Simulation summary

Within LAK, IrCo$_2$Nb (space group Fm-3m) (at the lattice parameters of NbCo$_2$Al) is found to have a net spin moment of 1.16 Bohr magnetons per atom. Within r²SCAN-L, PtOsBaO$_6$ (space group P-31c) is found to have a net spin moment of 0.22 Bohr magnetons per atom. Within hybrid DFT (HSE06), FeNa$_2$GeS$_4$ (space group C2) (uud spin arrangement) is found to have a net spin moment of 0.17 Bohr magnetons per atom. Within B3PW91, Mn2Cl2BrI (space group Cm) (spins up-up-down) is found to have a net spin moment of 0.56 Bohr magnetons per atom. In the lab, PdFe (disordered fcc, Fm-3m) shows a saturation moment per atom of 1.5 μB (298 K, atomically disordered). Within DFT (r2SCAN), L10 PdFe (uud spin arrangement) is found to have a net spin moment of 0.58 Bohr magnetons per atom. Within DFT (PBEsol), Pd$_8$CoFe$_2$ (space group C2/m) (at the lattice parameters of Fe$_2$CoNi$_8$) is found to have a net spin moment of 0.84 Bohr magnetons per atom. Within LDA+SOC, Fe2In (space group P-3m1) (on the lattice of Fe2Al) is found to have a net spin moment of 1.40 Bohr magnetons per atom. Within hybrid DFT (HSE06), CrRaS$_2$ (space group P4/nmm) is found to have a net spin moment of 1.00 Bohr magnetons per atom. SnPt$_2$Np$_2$ (space group P4/mbm) was studied in hybrid DFT (HSE06), where its net spin moment equals 1.59 Bohr magnetons per atom. PtMn$_3$ (space group Pm-3n) was studied in PBEsol+SOC (remark: not the ground state), where its net spin moment equals 2.48 Bohr magnetons per atom. Pd$_5$Fe$_2$ (space group C2/c) (under uniaxial strain of -2.4% in the [010] direction) was studied in DFT (PBEsol), where its net spin moment equals 1.13 Bohr magnetons per atom. Within DFT (LDA), MoCrN$_2$ (space group P4/mmm) (at p = 9 GPa) is found to have a net spin moment of 0.45 Bohr magnetons per atom. FeSn2 (space group Fddd) was studied in DFT (r2SCAN), where its net spin moment equals 0.78 Bohr magnetons per atom. Pd$_5$V (space group Cmmm) (biaxially strained by -2.4% in the (100) plane) was studied in DFT (PBEsol), where its net spin moment equals 0.07 Bohr magnetons per atom. Within DFT (r2SCAN), BiRhBaO$_6$ (space group P-31c) is found to have a net spin moment of 0.22 Bohr magnetons per atom. Co4Cu3Pd (space group P-6m2) was studied in PBEsol+SOC, where its net spin moment equals 0.88 Bohr magnetons per atom.